Compound & Space group & System & Theory & Remark & Result \\
\hline
elementary step CH$_2$CH* + * → C$_2$H$_2$* + H* on Al$_3$Ta(110) with Al termination & - & - & rev-vdW-DF2 & this method missed its lab check & reaction barrier measured from the adsorbed reactant 0.97 eV \\
reaction Rh(CO)(PH$_3$)(g) + e⁻ → Rh(PH$_3$)⁻(g) + CO(g) & - & - & ωB97M-V//ωB97X-D3(BJ) & not checked against measurements; a ground state's spin is unsure & E$_{th}$ (thermochemical, 0 K) 1.44 eV \\
Si & - & point defect Ag$_{Si}$, charge 0, spin 1/2, about Cs symmetry, nucleus: Si with 4 Si at 2.35 to 2.37 Å, 2.35 Å from the atom with the most spin, mean of 2 alike & PBEsol on HSE06 geometries & not the lowest state that a search found; not HSE06's ground state; may be spin-contaminated; sensitive to the k-mesh; rough, as it's sensitive to the k-mesh; the isotropic part lacks core polarization & isotropic part of the ²⁹Si hyperfine tensor 11.9 MHz; silicon-29 dipolar hyperfine coupling constant (A∥ − A$_{iso}$)/2 2.74 MHz \\
cubic Y2O3 & Ia-3 & K on Y's site, on the 8a site with 6 O neighbours at a mean 2.28 Å & r2SCAN with HSE06 band edges & a further charge may be stable & upper limit of the stable charge-state range 0.00 e; lowest stable net charge -2 e \\
CO$_2$* → CO* + O* over Rh(111) with a CO precoverage of 9.9 per nm² & - & 1.01 nm² cell & harmonic transition-state theory on RPBE//rev-vdW-DF2 & the barrier may be too high, as the path starts above the reactants' lowest state & common logarithm of the rate constant of the back reaction in s⁻¹ per site, at 300 °C and unit coverages 3.4; log10 of the reactive sticking probability at 300 °C, assuming no blocking by the layer -24.1 \\
a-In-Ga-O (cation ratio In:Ga = 2:1) & - & Ga atom (bonded to 4 O at 1.83 to 1.94 Å), defect-free, quenched sample 1 & LAK on r2SCAN geometries & such values missed their lab check; a learned potential made the glass & NQCC C_Q for Ga-71 19.4 MHz \\
dissociation of adsorbed MoO$_2$(NH)Br into adsorbed MoO$_2$NBr and H on Mo/N-terminated β-Mo$_2$N(001) & - & - & harmonic transition-state theory on optB88-vdW//rev-vdW-DF2 & the same calculation in rev-vdW-DF2 missed its lab check on barriers; the program warned about an electronic state & log10 of the forward rate constant in s⁻¹ at 200 °C -2.6; log10 of the forward rate constant in s⁻¹ at 300 °C 0.2; log10 of the forward rate constant in s⁻¹ at 400 °C 2.2 \\
the reaction cyclo[CH(SiH)CHCHCHCH]* → (Cp)* + SiH* on Si-terminated TaSi2(10-12) & - & - & rev-vdW-DF2 & this method missed its lab check & reaction barrier measured from the adsorbed reactant 0.69 eV \\